Relaxed structures from a DFT study of interstitial H near the interface of amorphous La2O3 on amorphous HfO2

They can include metastable forms and reference structures, such as a clean host or a free molecule. Learned potentials proposed many of the starting structures, and made any amorphous part.

A periodic cell (HHf40La36O134, charge +1), relaxed in r2SCAN:
211
Lattice="11 0 0 0 11 0 0 0 24.8596" pbc="T T T"
La 1.995 9.158 0.106
O 8.305 2.16 0.348
La 1.239 4.698 0.317
O 4.449 6.155 0.306
Hf 9.68 7.112 0.357
O 0.605 7.348 0.864
La 7.639 10.553 0.921
O 0.717 10.814 0.881
La 4.379 1.942 1.103
O 0.327 3.023 1.498
La 7.592 4.346 1.468
O 8.894 8.521 1.465
O 5.925 8.566 1.599
O 9.509 5.631 1.739
O 2.907 8.538 2.068
O 6.019 0.596 2.253
O 3.72 3.8 2.368
La 4.045 6.013 2.854
La 0.748 0.786 2.974
O 3.245 0.831 3.139
O 6.381 5.705 3.055
La 4.567 9.785 3.231
La 0.782 7.96 3.319
O 9.476 0.136 3.414
La 7.7 7.701 3.425
O 8.146 3.446 3.537
La 10.589 4.279 3.673
O 1.575 5.872 3.779
La 7.547 1.211 4.03
O 0.946 2.58 4.542
La 3.432 2.783 4.527
O 9.736 7.823 4.487
O 6.617 9.424 4.52
O 1.097 10.01 4.489
O 3.886 8.178 4.977
O 4.273 4.928 5.052
O 5.741 2.234 5.286
La 6.605 4.495 5.284
La 9.868 10.063 5.678
O 7.315 6.657 5.82
O 9.961 4.364 5.862
O 8.487 0.915 6.227
La 2.666 10.51 6.228
La 2.586 6.413 6.302
O 0.654 7.647 6.547
La 5.666 8.225 6.541
La 9.582 6.549 6.648
O 2.781 1.938 6.767
La 0.404 2.634 6.896
O 5.098 10.468 7.132
O 0.564 10.901 7.188
La 6.565 1.231 7.435
O 1.621 4.566 7.624
O 9.124 8.816 7.655
O 3.062 8.768 7.823
O 6.439 3.587 7.86
O 4.314 5.873 7.864
La 3.909 3.529 8.178
La 0.657 8.896 8.514
O 9.491 5.933 9.001
O 5.898 8.077 9.118
O 0.249 2.481 9.335
La 4.381 10.009 9.398
O 4.5 1.429 9.493
La 7.566 4.759 9.545
O 7.318 0.143 9.604
La 8.041 8.864 9.672
La 0.608 5.015 9.855
La 4.009 6.64 9.963
O 1.722 7.1 9.951
O 2.09 10.373 9.998
La 9.612 0.917 10.222
O 2.834 4.02 10.282
O 10.226 9.581 10.423
La 2.071 1.535 10.519
O 8.435 2.954 10.56
O 5.738 4.133 11.126
La 6.167 1.779 11.28
O 3.917 8.597 11.546
La 1.332 8.811 11.719
O 8.026 5.529 11.985
O 0.005 1.456 12.136
O 7.504 9.262 12.223
O 3.716 1.589 12.28
O 4.379 5.924 12.346
O 10.809 7.049 12.306
O 8.39 0.992 12.416
O 0.929 4.612 12.37
La 3.153 3.886 12.687
La 9.373 3.294 12.827
Hf 6.263 5.074 12.867
La 8.699 7.49 13.073
O 7.017 3.167 13.344
Hf 4.252 7.739 13.326
O 1.83 10.56 13.266
O 2.264 7.433 13.544
O 5.871 0.652 13.595
Hf 7.714 10.637 13.609
O 6.253 7.1 13.673
Hf 0.785 6.118 13.76
Hf 0.21 0.566 13.935
Hf 3.571 0.443 13.974
O 9.735 9.998 14.086
O 1.693 1.973 14.391
O 4.304 9.528 14.38
O 5.177 4.388 14.521
O 10.549 4.643 14.676
O 10.112 2.056 14.844
O 2.308 4.87 14.816
Hf 6.17 2.243 14.977
O 7.919 5.742 14.952
O 10.357 7.339 14.979
O 4.153 2.021 15.058
O 7.611 8.992 15.345
H 7.793 4.226 15.412
O 4.454 7.158 15.47
O 7.691 0.772 15.554
Hf 0.983 3.37 15.606
Hf 6.524 7.085 15.764
O 7.815 3.37 15.932
Hf 9.737 9.025 16.037
O 2.768 10.883 15.98
Hf 3.989 4.736 16.133
O 10.995 10.942 16.142
Hf 9.599 5.7 16.205
Hf 3.976 9.118 16.382
O 5.256 0.198 16.478
Hf 9.421 1.409 16.749
O 2.691 3.305 16.791
O 5.332 3.052 16.933
O 0.468 5.78 16.892
O 8.715 7.34 17.034
Hf 6.863 10.278 17.038
Hf 3.747 1.518 17.21
O 10.76 2.95 17.194
O 5.907 5.576 17.181
O 2.298 8.373 17.21
O 5.796 8.492 17.198
O 8.84 10.415 17.447
O 3.347 5.985 17.602
Hf 1.474 10.317 17.565
O 10.881 8.928 17.72
Hf 7.03 3.754 17.889
O 8.733 4.942 17.947
O 1.86 1.303 18.123
O 7.928 1.924 18.094
Hf 1.469 6.627 18.328
O 3.568 10.313 18.26
O 10.141 1.037 18.974
O 1.465 4.561 19.036
Hf 4.818 6.267 18.953
O 6.313 10.327 18.989
Hf 0.649 2.687 19.12
O 4.63 1.687 19.165
Hf 8.903 6.5 19.235
O 8.528 8.479 19.279
Hf 9.896 9.985 19.34
O 6.851 6.508 19.582
O 0.961 10.253 19.586
O 10.872 6.961 19.671
O 4.499 4.556 19.816
O 7.062 3.445 19.85
Hf 4.519 10.787 19.955
O 2.787 6.647 20.087
O 4.809 7.964 20.08
Hf 6.71 8.613 20.149
Hf 8.48 1.867 20.314
O 9.992 3.281 20.273
O 1.768 2.632 20.836
Hf 5.284 2.841 20.799
Hf 2.463 4.688 20.847
O 8.558 10.787 20.771
O 3.207 9.662 21.197
O 9.075 5.834 21.278
O 10.367 9.116 21.277
O 5.811 9.963 21.417
O 0.672 5.221 21.51
Hf 1.264 9.935 21.498
O 6.758 1.686 21.597
O 4.169 1.062 21.669
O 7.585 7.923 21.8
Hf 3.657 7.642 21.866
O 3.772 3.511 22.03
Hf 10.839 7.029 21.958
Hf 10.145 4.032 22.263
O 6.16 4.233 22.308
O 9.12 2.196 22.37
O 1.569 8.107 22.438
Hf 7.388 5.934 22.532
Hf 8.58 9.568 22.532
O 3.016 5.847 22.604
O 1.11 0.453 22.678
O 5.412 6.674 22.697
Hf 2.515 2.014 22.808
Hf 5.018 10.695 23.133
O 0.676 3.132 23.353
O 8.437 4.377 23.432
O 9.7 8.076 23.384
Hf 7.292 2.553 23.476
Hf 4.543 4.764 23.628
O 10.624 5.744 23.661
O 4.141 8.802 23.665
O 6.726 9.418 23.85
O 9.093 10.742 23.952
O 3.381 0.565 24.128
O 6.086 0.979 24.177
O 3.1 3.382 24.367
O 7.446 6.607 24.478
La 10.511 1.434 24.561
Hf 5.715 7.739 24.675
O 5.879 3.614 24.765

A periodic cell (HHf40La36O134, charge -1), relaxed in r2SCAN:
211
Lattice="11 0 0 0 11 0 0 0 24.8596" pbc="T T T"
La 1.995 9.144 0.114
La 1.248 4.677 0.322
O 4.434 6.143 0.3
O 8.286 2.143 0.375
Hf 9.691 7.101 0.363
O 0.606 7.346 0.888
La 7.622 10.536 0.922
O 0.729 10.806 0.883
La 4.368 1.933 1.103
O 0.324 3.009 1.503
La 7.599 4.345 1.468
O 8.874 8.505 1.457
O 5.908 8.552 1.6
O 9.517 5.617 1.74
O 2.909 8.53 2.084
O 6.007 0.585 2.254
O 3.679 3.799 2.352
La 4.04 5.994 2.844
La 0.753 0.787 2.975
O 6.376 5.697 3.041
O 3.248 0.83 3.118
La 4.564 9.784 3.252
O 9.484 0.138 3.388
La 7.687 7.694 3.424
La 0.799 7.963 3.36
O 8.175 3.467 3.55
La 10.602 4.269 3.693
O 1.577 5.865 3.797
La 7.569 1.228 3.998
O 0.968 2.571 4.548
La 3.451 2.764 4.543
O 9.726 7.843 4.465
O 6.609 9.41 4.517
O 1.098 10.025 4.485
O 4.279 4.934 5.03
O 3.859 8.209 5.016
O 5.752 2.237 5.224
La 6.595 4.49 5.316
La 9.857 10.072 5.706
O 7.319 6.649 5.824
O 10.024 4.377 5.885
O 8.456 0.905 6.181
La 2.597 6.386 6.315
La 2.637 10.442 6.262
O 0.682 7.702 6.481
La 9.611 6.578 6.618
La 5.671 8.223 6.579
O 2.835 1.932 6.757
La 0.502 2.633 6.928
O 5.034 10.46 7.114
O 0.546 10.874 7.198
La 6.532 1.226 7.4
O 1.691 4.557 7.649
O 9.077 8.829 7.667
O 6.487 3.565 7.823
O 4.348 5.883 7.857
O 3.05 8.695 7.885
La 3.904 3.532 8.307
La 0.623 8.824 8.555
O 9.646 6.053 8.925
O 5.881 8.181 9.089
O 0.44 2.403 9.331
La 4.341 10.022 9.405
O 7.389 0.268 9.515
O 4.506 1.423 9.513
La 7.693 4.87 9.475
La 8.025 8.933 9.748
La 3.954 6.681 9.943
La 0.526 4.938 9.969
O 1.666 7.105 10.032
O 2.056 10.355 10.002
La 9.687 1.008 10.182
O 2.804 3.988 10.382
O 10.218 9.622 10.399
O 9.031 3.421 10.562
La 2.089 1.47 10.732
O 5.756 4.277 10.866
La 6.147 1.872 11.251
O 7.652 6.209 11.547
O 3.89 8.628 11.562
La 1.258 8.884 11.774
O 8.38 1.203 12.076
O 0.097 1.319 12.244
O 3.877 1.68 12.327
O 4.273 5.947 12.312
O 0.899 4.656 12.422
O 10.734 7.103 12.354
O 7.635 9.623 12.352
Hf 6.228 5.29 12.613
La 3.09 3.912 12.801
La 9.448 3.198 12.967
O 6.998 3.491 13.054
La 8.619 7.756 13.112
O 2.098 10.722 13.192
Hf 4.167 7.75 13.331
O 6.004 0.763 13.56
O 6.168 7.219 13.647
O 2.168 7.534 13.594
Hf 8.049 0.097 13.686
Hf 0.699 6.178 13.806
Hf 3.928 0.399 13.965
H 7.88 1.96 14.063
Hf 0.489 0.57 14.155
O 9.877 9.898 14.15
O 5.215 4.458 14.443
O 4.428 9.456 14.43
O 1.438 2.28 14.599
O 9.763 1.525 14.673
O 10.585 4.555 14.727
Hf 6.351 2.541 14.842
O 7.927 5.904 14.83
O 2.372 5.043 14.88
O 10.331 7.245 15.038
O 4.225 2.001 15.054
O 4.419 7.071 15.475
O 7.671 8.901 15.48
Hf 6.515 7.098 15.713
O 7.533 0.707 15.761
Hf 1.125 3.699 15.945
O 2.739 10.88 15.925
O 8.062 3.386 15.999
Hf 4.126 4.876 16.104
Hf 9.763 8.915 16.086
Hf 9.386 5.439 16.154
O 0.03 10.94 16.23
Hf 3.971 9.093 16.414
O 5.146 10.988 16.519
Hf 9.344 1.366 16.719
O 5.46 3.034 16.844
O 2.906 3.416 16.857
O 0.405 5.646 16.905
Hf 6.86 10.206 17.049
Hf 3.808 1.527 17.138
O 8.781 7.182 17.114
O 10.726 2.872 17.172
O 5.94 5.575 17.18
O 2.248 8.353 17.174
O 5.754 8.401 17.238
O 8.86 10.378 17.481
O 3.347 6.02 17.639
Hf 1.49 10.315 17.588
Hf 7.12 3.638 17.831
O 10.897 8.886 17.785
O 8.77 4.85 18.05
O 1.907 1.347 18.073
O 7.939 1.825 18.207
Hf 1.434 6.607 18.291
O 3.519 10.246 18.301
Hf 4.856 6.25 18.945
O 1.445 4.491 19.013
O 6.29 10.287 19.008
O 10.149 1.022 19.072
O 4.659 1.669 19.132
Hf 0.62 2.608 19.154
Hf 8.913 6.495 19.184
O 8.509 8.482 19.285
Hf 9.889 9.98 19.35
O 6.869 6.497 19.624
O 0.965 10.29 19.605
O 10.875 6.919 19.68
O 4.479 4.557 19.828
O 7.051 3.425 19.853
Hf 4.509 10.773 19.946
O 2.718 6.637 20.099
O 4.799 7.917 20.1
Hf 6.705 8.589 20.169
Hf 8.465 1.851 20.336
O 9.979 3.261 20.321
O 1.755 2.588 20.843
Hf 5.29 2.832 20.771
Hf 2.454 4.666 20.818
O 8.541 10.759 20.808
O 3.197 9.639 21.203
O 9.084 5.824 21.313
O 10.372 9.084 21.274
O 5.782 9.938 21.423
O 0.67 5.18 21.52
Hf 1.259 9.918 21.506
O 6.741 1.673 21.621
O 4.155 1.044 21.658
O 7.581 7.917 21.831
Hf 10.841 6.995 21.947
Hf 3.633 7.617 21.855
O 3.763 3.493 22.016
Hf 10.13 4.017 22.285
O 6.155 4.217 22.314
O 9.109 2.178 22.425
Hf 7.386 5.919 22.527
O 1.563 8.09 22.455
Hf 8.594 9.544 22.543
O 3.007 5.821 22.603
O 1.103 0.429 22.694
O 5.402 6.657 22.7
Hf 2.509 1.999 22.803
Hf 5.009 10.68 23.13
O 0.672 3.108 23.367
O 9.722 8.055 23.389
Hf 7.276 2.543 23.49
O 8.422 4.37 23.46
Hf 4.536 4.751 23.612
O 10.638 5.722 23.681
O 4.133 8.789 23.669
O 6.715 9.411 23.856
O 9.1 10.711 23.978
O 3.376 0.552 24.128
O 6.073 0.966 24.187
O 3.099 3.364 24.36
O 7.44 6.599 24.478
La 10.497 1.42 24.572
Hf 5.707 7.725 24.671
O 5.869 3.609 24.778

A periodic cell (HHf40La36O134, charge -1), relaxed in r2SCAN:
211
Lattice="11 0 0 0 11 0 0 0 24.8596" pbc="T T T"
La 1.972 9.165 0.082
La 1.241 4.707 0.305
O 4.45 6.154 0.302
Hf 9.676 7.117 0.344
O 8.286 2.177 0.375
O 0.599 7.348 0.875
La 7.618 10.556 0.925
O 0.719 10.827 0.884
La 4.374 1.95 1.104
O 0.321 3.041 1.501
La 7.581 4.362 1.46
O 8.88 8.524 1.453
O 5.91 8.551 1.598
O 9.495 5.642 1.739
O 2.895 8.56 2.058
O 6.005 0.602 2.267
O 3.727 3.818 2.369
La 4.046 6.028 2.849
La 0.754 0.803 2.971
O 3.245 0.849 3.145
O 6.382 5.714 3.06
La 4.558 9.792 3.229
La 0.788 7.973 3.323
O 9.48 0.16 3.4
La 7.695 7.715 3.418
O 8.145 3.465 3.534
La 10.585 4.298 3.672
O 1.579 5.881 3.769
La 7.553 1.228 4.024
O 0.953 2.604 4.527
La 3.443 2.803 4.533
O 9.73 7.849 4.469
O 6.619 9.441 4.511
O 1.101 10.027 4.474
O 3.887 8.2 4.976
O 4.287 4.959 5.051
O 5.754 2.276 5.274
La 6.616 4.514 5.283
La 9.868 10.081 5.689
O 7.313 6.676 5.809
O 9.947 4.387 5.856
O 8.485 0.94 6.206
La 2.657 10.491 6.232
La 2.593 6.422 6.324
O 0.66 7.684 6.511
La 9.586 6.581 6.64
La 5.678 8.241 6.557
O 2.803 1.933 6.728
La 0.444 2.639 6.885
O 5.075 10.472 7.124
O 0.57 10.887 7.175
La 6.557 1.25 7.434
O 1.626 4.57 7.579
O 9.083 8.855 7.636
O 3.061 8.725 7.828
O 4.301 5.868 7.9
O 6.442 3.558 7.966
La 3.886 3.532 8.222
La 0.646 8.866 8.539
O 9.536 6.092 8.974
O 5.915 8.13 9.105
O 0.438 2.416 9.282
La 4.367 9.974 9.393
O 7.377 0.258 9.537
O 4.443 1.401 9.514
La 7.634 4.866 9.629
La 8.058 8.95 9.7
La 0.502 4.964 9.906
La 3.93 6.617 10.005
O 1.667 7.104 9.995
O 2.091 10.33 9.994
La 9.66 1.046 10.205
O 2.842 4.11 10.29
O 10.234 9.677 10.371
O 9.08 3.409 10.536
La 2.106 1.463 10.602
O 5.824 4.098 11.175
La 6.071 1.804 11.306
O 3.917 8.616 11.569
O 7.793 5.861 11.832
La 1.263 8.874 11.781
O 8.325 1.226 12.149
O 0.096 1.398 12.185
O 3.786 1.573 12.321
O 7.644 9.547 12.296
O 0.822 4.682 12.367
O 4.353 5.913 12.383
O 10.767 7.132 12.353
La 3.029 3.872 12.72
La 9.552 3.326 12.898
Hf 6.259 5.142 12.936
La 8.647 7.654 13.117
Hf 4.223 7.73 13.332
O 1.967 10.658 13.261
O 7.193 3.361 13.45
O 6.002 0.744 13.556
O 2.214 7.52 13.56
Hf 8.032 10.969 13.612
O 6.223 7.211 13.675
Hf 0.734 6.189 13.82
Hf 3.811 0.301 13.949
Hf 0.373 0.619 14.104
O 9.87 9.915 14.078
O 4.843 3.937 14.185
O 4.455 9.442 14.445
O 9.572 1.554 14.543
O 1.382 2.278 14.606
O 10.634 4.566 14.735
O 2.371 5.069 14.843
O 8.078 5.923 14.828
Hf 6.223 2.377 14.932
O 10.411 7.297 15.041
O 4.196 1.764 15.148
H 5.953 5.373 15.138
O 7.709 8.947 15.435
O 4.401 7.085 15.497
O 7.483 0.745 15.656
Hf 6.573 7.023 15.767
O 2.732 10.778 15.937
Hf 1.199 3.709 15.971
Hf 4.217 4.951 15.976
Hf 9.756 8.95 16.039
O 8.138 3.341 16.094
O 10.994 0.011 16.169
Hf 9.45 5.407 16.196
Hf 3.98 9.074 16.447
O 5.149 10.953 16.619
Hf 9.28 1.469 16.665
O 5.504 3.039 16.788
O 3.007 3.43 16.788
O 0.441 5.646 16.906
Hf 6.871 10.189 17.047
O 8.764 7.173 17.093
Hf 3.786 1.502 17.177
O 10.722 2.904 17.153
O 2.256 8.337 17.246
O 5.795 8.387 17.229
O 5.978 5.57 17.353
O 8.853 10.453 17.442
Hf 1.46 10.325 17.549
O 3.371 5.972 17.625
O 10.863 8.949 17.745
Hf 7.126 3.666 17.858
O 1.866 1.379 18.014
O 8.782 4.865 18.096
O 7.902 1.81 18.21
Hf 1.482 6.588 18.297
O 3.474 10.286 18.327
O 1.459 4.471 19.007
Hf 4.843 6.216 18.977
O 6.287 10.268 19.017
O 10.124 1.056 19.108
O 4.664 1.675 19.14
Hf 0.594 2.612 19.156
Hf 8.912 6.527 19.194
O 8.48 8.51 19.247
Hf 9.865 10.015 19.319
O 0.94 10.328 19.578
O 10.883 6.939 19.657
O 6.883 6.487 19.761
O 7.045 3.417 19.874
O 4.457 4.53 19.863
Hf 4.512 10.77 19.948
O 2.732 6.617 20.099
O 4.791 7.931 20.081
Hf 6.7 8.591 20.194
Hf 8.459 1.86 20.341
O 9.965 3.291 20.321
O 1.74 2.575 20.842
Hf 5.279 2.822 20.793
Hf 2.449 4.647 20.828
O 8.528 10.768 20.809
O 10.364 9.094 21.242
O 3.183 9.641 21.182
O 9.102 5.854 21.31
O 5.764 9.929 21.439
O 0.669 5.196 21.515
Hf 1.249 9.933 21.472
O 6.734 1.665 21.644
O 4.148 1.041 21.665
Hf 3.63 7.631 21.845
Hf 10.843 7.013 21.936
O 7.613 7.954 21.857
O 3.744 3.481 22.037
Hf 10.122 4.035 22.276
O 6.128 4.223 22.312
O 9.111 2.19 22.427
O 1.564 8.103 22.428
Hf 7.368 5.933 22.47
Hf 8.624 9.572 22.54
O 3.004 5.827 22.607
O 1.097 0.419 22.698
O 5.396 6.681 22.684
Hf 2.497 1.995 22.816
Hf 5.013 10.694 23.141
O 0.671 3.122 23.36
O 8.4 4.39 23.421
O 9.785 8.115 23.4
Hf 7.272 2.558 23.489
Hf 4.526 4.762 23.615
O 10.622 5.736 23.674
O 4.127 8.803 23.668
O 6.71 9.437 23.866
O 9.085 10.749 23.986
O 3.37 0.562 24.139
O 6.065 0.986 24.209
O 3.091 3.376 24.378
O 7.451 6.625 24.436
La 10.49 1.447 24.575
Hf 5.714 7.74 24.654
O 5.864 3.621 24.778

A periodic cell (HHf40La36O134, charge +1), relaxed in r2SCAN:
211
Lattice="11 0 0 0 11 0 0 0 24.8596" pbc="T T T"
La 1.986 9.164 0.09
La 1.238 4.697 0.311
O 4.453 6.163 0.297
Hf 9.671 7.117 0.348
O 8.295 2.17 0.363
O 0.6 7.342 0.853
La 7.627 10.563 0.929
O 0.712 10.815 0.89
La 4.361 1.952 1.099
O 0.309 3.033 1.501
La 7.583 4.357 1.46
O 8.902 8.53 1.468
O 5.92 8.577 1.585
O 9.489 5.653 1.753
O 2.893 8.535 2.061
O 5.995 0.613 2.262
O 3.659 3.818 2.352
La 4.013 6.029 2.83
La 0.716 0.798 2.975
O 6.351 5.714 3.05
O 3.217 0.832 3.166
La 4.548 9.791 3.219
La 0.734 7.979 3.283
O 9.439 0.153 3.406
La 7.685 7.71 3.411
O 8.118 3.467 3.539
La 10.572 4.297 3.671
O 1.544 5.904 3.782
La 7.518 1.234 4.035
O 0.921 2.592 4.548
La 3.401 2.801 4.516
O 9.711 7.833 4.49
O 6.601 9.435 4.509
O 1.046 10.014 4.487
O 4.241 4.947 5.033
O 3.858 8.208 4.976
O 5.718 2.28 5.31
La 6.573 4.531 5.253
La 9.826 10.069 5.675
O 7.289 6.678 5.801
O 9.947 4.374 5.859
O 8.455 0.928 6.225
La 2.625 10.537 6.204
La 2.551 6.443 6.272
La 5.647 8.251 6.524
O 0.611 7.642 6.574
La 9.545 6.549 6.654
O 2.747 1.953 6.756
La 0.383 2.651 6.902
O 5.061 10.499 7.114
O 0.514 10.928 7.188
La 6.539 1.253 7.441
O 1.607 4.584 7.623
O 9.092 8.819 7.67
O 4.291 5.918 7.825
O 3.006 8.814 7.808
O 6.386 3.586 7.976
La 3.893 3.562 8.133
La 0.615 8.916 8.512
O 9.481 5.882 8.995
O 5.853 8.122 9.085
O 0.29 2.513 9.372
La 4.317 10.027 9.365
O 4.481 1.428 9.501
O 7.344 0.155 9.579
La 7.585 4.738 9.641
La 7.991 8.86 9.682
La 0.629 5.051 9.842
La 3.993 6.678 9.931
O 1.717 7.14 9.934
O 2.028 10.412 10.012
La 9.641 0.871 10.196
O 2.957 4.166 10.261
La 2.09 1.57 10.547
O 10.184 9.521 10.454
O 8.544 2.962 10.555
La 6.16 1.679 11.275
O 5.848 3.915 11.509
O 3.905 8.636 11.535
La 1.334 8.809 11.727
O 8.034 5.633 11.924
O 0.063 1.346 12.13
O 7.474 9.317 12.221
O 3.727 1.591 12.293
O 4.563 5.979 12.298
O 10.857 6.988 12.285
O 8.408 1.014 12.376
O 0.962 4.54 12.37
La 9.666 3.26 12.71
La 3.321 3.949 12.657
Hf 6.413 5.161 13.038
La 8.764 7.558 13.045
Hf 4.295 7.775 13.301
O 1.868 10.488 13.324
O 2.319 7.373 13.511
O 5.92 0.754 13.626
Hf 7.759 10.68 13.605
O 7.431 3.313 13.745
O 6.286 7.204 13.703
Hf 0.802 6.094 13.779
Hf 0.24 0.486 13.992
Hf 3.57 0.458 13.993
O 9.749 9.949 14.047
O 1.742 1.89 14.418
O 4.373 9.547 14.401
O 5.209 4.346 14.517
H 7.854 3.585 14.62
O 10.588 4.597 14.671
O 10.178 2.032 14.82
O 2.336 4.847 14.808
O 7.905 5.807 14.849
O 10.357 7.296 14.952
O 4.155 2.031 15.087
Hf 6.173 2.149 15.182
O 7.651 9.012 15.376
O 7.773 0.74 15.529
O 4.462 7.12 15.461
Hf 1.029 3.324 15.588
Hf 6.59 7.135 15.782
Hf 9.747 8.959 16.037
O 2.855 10.868 16.003
Hf 4.02 4.769 16.129
O 0.044 10.864 16.104
O 8.063 3.297 16.154
Hf 9.468 5.492 16.186
Hf 3.944 9.032 16.37
O 5.447 0.492 16.518
Hf 9.356 1.503 16.767
O 2.711 3.329 16.809
O 0.33 5.808 16.922
O 5.333 3.128 16.958
O 8.658 7.236 16.997
Hf 6.898 10.322 17.079
Hf 3.737 1.543 17.228
O 10.788 2.97 17.181
O 5.937 5.613 17.201
O 2.252 8.342 17.159
O 5.782 8.561 17.163
O 8.87 10.424 17.432
Hf 1.473 10.296 17.55
O 3.346 5.993 17.61
O 10.863 8.899 17.74
Hf 7.076 3.74 17.893
O 1.85 1.288 18.1
O 8.765 4.914 18.054
O 7.838 1.811 18.181
O 3.609 10.276 18.223
Hf 1.426 6.581 18.312
O 10.131 1.06 18.955
O 1.454 4.557 19.034
Hf 4.83 6.248 18.961
O 6.311 10.319 19.01
Hf 0.64 2.675 19.122
O 4.607 1.68 19.175
Hf 8.918 6.523 19.227
O 8.503 8.501 19.232
Hf 9.884 10.003 19.319
O 6.862 6.506 19.629
O 0.952 10.271 19.565
O 10.879 6.961 19.696
O 4.492 4.544 19.825
O 7.069 3.435 19.876
Hf 4.511 10.767 19.948
O 2.785 6.637 20.099
O 4.807 7.965 20.054
Hf 6.712 8.605 20.166
Hf 8.462 1.858 20.333
O 9.996 3.258 20.295
O 1.772 2.62 20.825
Hf 5.281 2.831 20.799
Hf 2.463 4.686 20.849
O 8.558 10.785 20.779
O 3.187 9.644 21.159
O 9.081 5.834 21.282
O 10.363 9.112 21.258
O 5.785 9.946 21.422
O 0.672 5.21 21.521
Hf 1.251 9.931 21.48
O 6.742 1.67 21.622
O 4.155 1.046 21.671
Hf 3.647 7.641 21.845
O 7.612 7.932 21.808
O 3.767 3.503 22.03
Hf 10.842 7.024 21.956
Hf 10.134 4.031 22.268
O 6.148 4.229 22.315
O 9.108 2.195 22.399
O 1.567 8.109 22.432
Hf 7.382 5.931 22.511
Hf 8.599 9.574 22.539
O 3.013 5.846 22.609
O 1.107 0.438 22.677
O 5.411 6.684 22.678
Hf 2.508 2.006 22.802
Hf 5.018 10.704 23.136
O 0.671 3.125 23.351
O 8.42 4.383 23.434
O 9.736 8.101 23.391
Hf 7.281 2.556 23.487
Hf 4.536 4.766 23.623
O 10.612 5.74 23.666
O 4.136 8.813 23.657
O 6.729 9.43 23.846
O 9.087 10.749 23.97
O 3.375 0.567 24.135
O 6.075 0.985 24.2
O 3.093 3.382 24.363
O 7.45 6.622 24.458
La 10.501 1.439 24.565
Hf 5.714 7.75 24.656
O 5.865 3.618 24.778
